We ran DFT (r2SCAN) on a defect pair of a N substitutional and an O interstitial defect in Ge (at the experimental lattice parameters, charge state +1) (remark: such values missed their lab check; one k-point can split like atoms by about 0.3 eV) and found that its Ge 2p ΔBE (initial state, defective minus perfect crystal, 2-atom average at 4.0 Å from the defect center) is -0.04 eV, its Ge 2p ΔBE (initial state, defective minus perfect crystal, 2-atom average at 4.1 Å from the defect center) is 0.27 eV, its Ge 2p ΔBE (initial state, defective minus perfect crystal, 2-atom average at 4.6 Å from the defect center) is 0.23 eV and its initial-state Ge 2p core-level shift ΔEB with respect to the perfect crystal for the atom at 5.1 Å from the defect centre is 0.19 eV. We ran ωB97M-V/SMD//B3LYP-D4 on H3O⁺-assisted Si–O bond cleavage by HF in the low-k organosilicate cluster model Si(CH3)(OH)2-OSi(OH)3 in aqueous solution (3 additional explicit water molecules, 1 M preassociated etchant, associative pathway) (remark: this method missed its lab check; the change with temperature is unreliable) and found that its Δ‡G at 80 °C (greatest increase from the reactants or any preceding local minimum) is 65.7 kJ/mol and its log10 of the per-bond transition state theory rate in s⁻¹ at 80 °C with 1 M preformed etchant complex is 3.2. When a Zn atom (neighbours O at 1.93, 1.94, 2.07 and 2.08 Å; H at 1.79 Å; nearest metal Zn at 2.99 Å; 1.79 Å from the defect) at interstitial H (charge 0; as H on metal; nearest metals Zn at 1.8 Å, Zn at 2.0 Å, In at 2.2 Å, Zn at 3.1 Å and Zn at 3.1 Å) in amorphous In-Zn-O with In:Zn = 1:2 is calculated with DFT (r2SCAN) (remark: a learned potential made the glass; the structure isn't a minimum in HSE06; this form is never the stable one in HSE06), the s-channel spin population in the atom's projector augmented-wave sphere is -0.012 electrons, the p-orbital spin population in the atom's PAW sphere is -0.002 electrons and the spin-up minus spin-down d occupation in the atom's PAW sphere is 0.074 electrons. We ran DFT (r2SCAN) on an O atom (bonded to 1 In, 2 Ga and 1 Zn; 2.52 Å from the defect) at interstitial H (charge -1; as H on metal; nearest metals Ga at 1.8 Å, In at 2.0 Å, Zn at 2.3 Å, Ga at 2.9 Å and In at 3.2 Å) in amorphous-phase InGaZnO4 (remark: not checked against measurements; a learned potential made the glass; usually not the lowest form at this charge; includes a lasting rearrangement of the glass; without the cell's charged background, about 0.2 eV higher per unit of positive charge; with the core hole its sign may differ) and found that its O 1s binding energy shift in the initial-state approximation, relative to the O mean in the pristine film is -0.22 eV and its initial-state O 1s core-level shift (CLS) from the same atom's binding energy in the pristine structure is -0.18 eV. When a recoiling O atom in SiO2 (α-quartz structure, bonded to 2 Si, 180-atom cell at 0 K, kicked along [-0.78 1 -0.22 -0.16], 89° from pointing at a bonded neighbour, on a line that passes 0.8 Å from the O atom 3.5 Å ahead) is calculated with r²SCAN molecular dynamics (remark: this method missed its lab check in oxides; from the kinematics of one head-on collision with a free atom), the minimum hydrogen ion kinetic energy to reach the recoil threshold for any stable defect is 56.0 eV, the minimum helium ion kinetic energy to reach the recoil threshold for any stable defect is 19.5 eV, the minimum boron ion kinetic energy to reach the recoil threshold for any stable defect is 13.0 eV, the minimum fluorine ion kinetic energy to reach the recoil threshold for any stable defect is 12.6 eV, the minimum argon ion kinetic energy to reach the recoil threshold for any stable defect is 15.3 eV and the minimum arsenic ion kinetic energy to reach the recoil threshold for any stable defect is 21.6 eV. When the gas-phase reaction GeCl2(OMe2) → GeCl2 + Me2O is calculated with a collision-limit estimate on r²SCAN-D4//PBE0-D3(BJ) (remark: not checked against measurements), the log10 of the upper-bound first-order rate constant (s⁻¹) in the high-pressure limit at 200 °C is 10.5, the log10 of the upper-bound first-order rate constant (s⁻¹) in the high-pressure limit at 300 °C is 11.7 and the log10 of the upper-bound first-order rate constant (s⁻¹) in the high-pressure limit at 400 °C is 12.5. When a defect pair of C replacing Al and an O self-interstitial in corundum (Al2O3) (charge +1, C1 symmetry, atom: the defect's C, with 4 O as neighbours) is calculated with DFT (r2SCAN), the on-site force constant along the stiffest axis (all other atoms fixed) is 45.3 eV/Å², the on-site IFC (intermediate axis, other atoms fixed) is 40.1 eV/Å² and the lowest eigenvalue of the single-atom Hessian (all other atoms frozen) is 38.7 eV/Å². When Mg replacing Si in beta-Si3N4 (charge 0, spin 1, about Cs symmetry, nucleus: Si with 4 N at 1.65 to 1.77 Å, 3.56 Å from the atom with the most spin, mean of 2 alike) is calculated with r²SCAN on HSE06 geometries, the Voronoi spin population of the atom is 0.001 electrons. We ran ωB97M-V//ωB97X-D3(BJ) on the NbCl3⁻ + Cl dissociation channel of isolated NbCl4⁻ (remark: not checked against measurements) and found that its reaction energy for dissociation at 0 K is 4.58 eV. When the gas-phase reaction MoO2Br2 + Si(OH)(OSiH3)3 → MoO(OSi(OSiH3)3)(OH)Br2 (second reactant: a molecular model of a lone silanol; surface modeled: silica) is calculated with transition-state theory with Eckart tunneling on ωB97M-V//ωB97X-D3(BJ) (remark: not checked against measurements), the log₁₀ of the rate coefficient in cm³ molecule⁻¹ s⁻¹ at 100 °C in the high-pressure limit is -26.4, the log₁₀ of the rate coefficient in cm³ molecule⁻¹ s⁻¹ at 200 °C in the high-pressure limit is -24.7, the log₁₀ of the rate coefficient in cm³ molecule⁻¹ s⁻¹ at 300 °C in the high-pressure limit is -23.5 and the log₁₀ of the rate coefficient in cm³ molecule⁻¹ s⁻¹ at 400 °C in the high-pressure limit is -22.6. When HMe-amd adsorbed on Co/Si-terminated CoSi(100) (HMe-amd: N,N'-dimethylacetamidine) is calculated with r²SCAN+rVV10//rev-vdW-DF2 (remark: the same calculation in rev-vdW-DF2 missed its lab check on binding energies; the slab's lower magnetic state isn't used), the harmonic Gibbs free energy of adsorption at 10 Pa and 200 °C is -0.62 eV, the harmonic Gibbs free energy of adsorption at 10 Pa and 300 °C is -0.31 eV and the harmonic Gibbs free energy of adsorption at 10 Pa and 400 °C is 0.00 eV. When GeH2⁻ formation from gaseous GeH2(SiH3) by electron-induced dipolar dissociation with loss of SiH3⁺ is calculated with ωB97M-V//ωB97X-D3(BJ) (remark: not checked against measurements), the Eth (thermochemical, 0 K) is 8.98 eV. When the reaction CH3C(CH2)C(CH2)(CH3)O* + O* → CH3C(CH)C(CH2)(CH3)O* + OH* on the Ru(0001) surface is calculated with harmonic transition-state theory on optB88-vdW//rev-vdW-DF2 (remark: the same calculation in rev-vdW-DF2 missed its lab check on barriers), the common logarithm of the rate constant of the forward reaction in s⁻¹ per site, at 200 °C and unit coverages is -2.7, the common logarithm of the rate constant of the forward reaction in s⁻¹ per site, at 300 °C and unit coverages is 0.1, the common logarithm of the rate constant of the forward reaction in s⁻¹ per site, at 400 °C and unit coverages is 2.0 and the log₁₀(k_−1/s⁻¹), reverse step, per site with θ = 1 for each reacting adsorbate, T = 300 °C is 4.0. When the reaction Si-CH3 + NH3 → Si-NH2 + CH4 of one molecule with one Si-CH3 bond in porous organosilicate glass (SiCOH) with two methyl groups to three Si (modelled as Si27C18O45H54) (lowest found in a search over such bonds) is calculated with r²SCAN on r²SCAN+rVV10 geometries (remark: the same calculation in r2SCAN+rVV10 missed its lab check on reaction energies; the glass is a bond-switching model), the E(reacted glass) + E(gas-phase by-product) − E(pristine glass) − E(gas-phase reactant) is -0.81 eV. We ran transition-state theory on rev-vdW-DF2//r²SCAN+rVV10 on the reaction Ru(EtCp)2 → C14H17Ru* + H* (by C-H scission; Ru(EtCp)2 = bis(ethylcyclopentadienyl)ruthenium) on bare cobalt(0001) (surface cell area 0.84 nm², p = 10 Pa) (remark: this method missed its lab check on sticking probabilities; a lower, reacted state exists; crowded by its periodic images; the saddle may be that of another motion; with estimated vibrations) and found that its Arrhenius activation energy at 250 °C, relative to the adsorbed state is 0.58 eV, its log10 of the first-order rate constant for reaction of the adsorbed species, in s⁻¹, at 250 °C is 6.8, its log10 of the backward rate constant (s⁻¹) at 250 °C is 3.4 and its log10 of the reaction probability at 250 °C is -1.2. When an isolated 0.51 nm thick (100) slab of NiSi (Pnma) ([010] transport at 300 K, 8 atomic layers, two Si-terminated surfaces with an as-cut outer Si–Ni interlayer distance of 0.87 Å) is calculated with DFT (r2SCAN) (remark: not checked against measurements), the ballistic electrical conductance per unit transverse length is 6.09 G₀/nm, the ballistic conductance per unit area is 0.923 ×10¹⁵ S/m², the ballistic conductance per unit area relative to bulk is 1.63 and the (σ/τ)/(σ/τ)_bulk at equal constant τ is 1.17. We ran DFT-PBEsol on wurtzite Al0.67Sc0.33N alloyed with Hf at 4.17% of the metal sites and C at 4.17% of the non-metal sites (single-domain, fully relaxed Al30Sc16Hf2C2N46 supercell, one special quasi-random structure) (remark: not checked against measurements) and found that its C11 is 290 GPa, its C12 is 155 GPa, its C13 is 132 GPa, its C33 is 168 GPa and its C44 is 103 GPa. We ran r²SCAN+rVV10 with PBEsol's Born charges and ε∞ on rutile-type TiO2 with 1 substitutional Al on the Ti sublattice and 1 interstitial Li per 16-formula-unit cell (single-domain Cm phase, lowest-energy configuration sampled, clamped at its stress-free lattice, 0 K, parent rutile axes ordered a ≤ b) (remark: this method missed its lab check; the rutile cell can't hold a distortion that may lower it; undoped rutile TiO2 comes out much too soft) and found that its large-signal εr (E ∥ c, ±1 MV/cm) is 136, its induced polarization along c at 1 MV/cm is 11.97 μC/cm2 and its c-axis energy storage density (ESD) at 1 MV/cm is 5.88 J/cm³. We ran scalar-relativistic ωB97M-V on a single gas-phase pair of neutral P and Sn atoms (lowest electronic state obtained, classical binary collision, repulsive part of the potential only, energy in the centre-of-mass frame) (remark: not checked against measurements) and found that its diffusion cross-section Q⁽¹⁾ at E = 100 eV is 4.01 Å², its diffusion cross-section Q⁽¹⁾ at E = 300 eV is 2.42 Å², its diffusion cross-section Q⁽¹⁾ at E = 1000 eV is 1.27 Å² and its diffusion cross-section Q⁽¹⁾ at E = 3000 eV is 0.608 Å². We ran r²SCAN+rVV10 on a free-standing ZrO2 slab (parent phase: antipolar orthorhombic Pbca, orientation: (010), cation layers: 6) (H2O adsorbed on both surfaces at 2 per 51 Å² each, indexed to lattice parameters 10.1, 5.3 and 5.1 Å) (remark: the same calculation in HSE06 missed its lab check; sensitive to the arrangement of H; the k-mesh can miss a band edge) and found that its ionisation energy from the bulk band edge (mean of both faces) is 7.22 eV. We ran CCSD(T)//ωB97X-D3(BJ) on the gas-phase dissociative ionization e⁻ + AlMeI2 → AlMeI⁺ + I + 2 e⁻ (remark: not checked against measurements) and found that its Eth (thermochemical, 0 K) is 10.21 eV. We ran hybrid DFT (HSE06) on Au replacing Hf in baddeleyite-type HfO2 (charge +2, spin 1/2, about C1 symmetry, nucleus: Hf with 7 O at 2.01 to 2.29 Å, 2.19 Å from the atom with the most spin, mean of 2 alike) (remark: the isotropic part lacks core polarization) and found that its ¹⁷⁷Hf HFC principal value Aii (lowest in magnitude) is -13.3 MHz, its ¹⁷⁷Hf principal hyperfine coupling constant (middle by magnitude) is -14.9 MHz and its ¹⁷⁷Hf principal hyperfine coupling constant (largest in magnitude) is -16.3 MHz. We ran HSE06-D3(BJ) on r²SCAN+rVV10 geometries on a parallel bilayer of BN in Ab Ab stacking (under +2% biaxial strain, stacking listed bottom to top, anions in uppercase) (remark: not checked against measurements; sensitive to the layer spacing, which this method didn't relax) and found that its energy relative to Ab Bc stacking is 23.08 meV per unit cell. We ran DFT (r2SCAN) on an O atom (neighbours Ga at 1.86 Å (which has 4 O), In at 2.09 Å (5 O), In at 2.17 Å (6 O), In at 2.60 Å (6 O)) in non-crystalline In–Ga–Zn oxide with [In]:[Ga]:[Zn] = 3:1:1 (quenched structure 3, no defects) (remark: not checked against measurements; a learned potential made the glass) and found that its O 1s binding energy shift in the initial-state approximation, relative to the O mean in the pristine film is -0.01 eV. We ran RPBE + transition-state theory with a kT/h prefactor on a Ge-centred dangling bond with Si₂Ge back-bonds near the SiO2/Si0.25Ge0.75(001) interface with Si0.25Ge0.75 at its own relaxed lattice constant (0.9 Å into the Si0.25Ge0.75 from interface 1, total charge 0, reaction: Ge-H → bare Ge + H in a nearby bond) (remark: one path at one site in one model; the same calculation in HSE06 missed its lab check) and found that its lg(kf/s⁻¹), ZPE-corrected, at 125 °C is -10.5 and its lg(kf/s⁻¹), ZPE-corrected, at 400 °C is -0.7. When monoclinic (P21/c) ZrO2 with Ca on 3.12% of the cation sites and Nb on 6.25% of the cation sites (stress-free, one quasi-random Zr29Nb2CaO64 cell) is calculated with hybrid DFT (HSE06) (remark: not checked against measurements), the calculated Eg (counting any defect levels) is 4.65 eV. When CaIr2B2 (Fddd) (r2SCAN-optimized geometry with lattice parameters a < b < c) is calculated with LAK, the mean Fermi velocity vF is 5.39 ×10⁵ m/s. We ran r²SCAN+rVV10 with HSE06 band edges + a hydrogenic model with r²SCAN's band mass on Ta replacing Mo in 2H-MoSe2 (dopant-favourable growth limit, (Δμ_Ta, Δμ_Mo) = (-2.42, -1.85) eV with respect to the elements) (remark: not checked against measurements) and found that its formation energy at the VBM for charge state 0 is 0.29 eV. When the Ir(CO)3 + HCl abstraction channel of the gas-phase H + IrCl(CO)3 reaction is calculated with r²SCAN-D4//ωB97X-D3(BJ) (remark: the same calculation in ωB97M-V missed its lab check on transition metals' reaction enthalpies; strong spin-orbit coupling is left out), the 298 K reaction enthalpy is -49.0 kJ/mol. We ran ωB97M(2) with measured sublimation enthalpies and rev-vdW-DF2's formation energy of the solid on the reaction Ru(Me-amd)2(CO)2(g) + 3 [Al(N(CH3)2)3]2(g) → RuAl6(s) + 2 CH3CHNCH3(g) + 9 HN(CH3)2(g) + 9 CH3NCH2(g) + CH2NH(g) + HCN(g) + 2 CO(g) (Me-amd: N,N'-dimethylacetamidinate) (remark: the same calculation in ωB97M-V missed its lab check) and found that its ΔHr at 298 K is 23.40 eV. We ran r²SCAN+rVV10//rev-vdW-DF2 on SiCl2F2* → SiCl2F* + F* on the Si-terminated CoSi2(111) surface (remark: the same calculation in rev-vdW-DF2 missed its lab check) and found that its transition-state energy relative to the adsorbed reactant is 1.18 eV and its Ea,app (from the gas-phase reactant) is 0.84 eV. When SiH3OCH(CH3)2* → CH3CH(CH3)O* + SiH3* on Si-terminated C54-TiSi2(111) is calculated with harmonic transition-state theory on rev-vdW-DF2 (remark: this method missed its lab check on barriers; a lower path, on which other bonds change too, may exist; the barrier may be too low, as DFT didn't follow the whole path; DFT didn't follow the whole path), the log10 kf(200 °C) in s⁻¹ is 5.0, the log10 kf(300 °C) in s⁻¹ is 6.1, the log10 kf(400 °C) in s⁻¹ is 6.8, the log₁₀(k_−1/s⁻¹), reverse step, per site with θ = 1 for each reacting adsorbate, T = 300 °C is 4.6 and the log10 of the reactive uptake coefficient per gas-surface collision at T = 300 °C is -5.6.